When Cu3(PO4)2·H2O [C2/c, #15] is calculated with r2SCAN+U, the Bader volume averaged over Cu sites is 10.1 Å^3, the Bader volume averaged over H sites is 1.4 Å^3, the Bader volume averaged over P sites is 2.7 Å^3 and the Bader volume averaged over O sites is 13.8 Å^3.
When V3OF11 [P1] is calculated with r2SCAN+U+rVV10, the occupation n_3d per V atom is 2.7, the occupied V 3d band centre relative to the VBM is -4.22 eV, the occupation n_2p per O atom is 4.5, the occupied O 2p band centre relative to the VBM is -3.47 eV, the occupation n_2p per F atom is 5.5 and the occupied F 2p band centre relative to the VBM is -3.90 eV.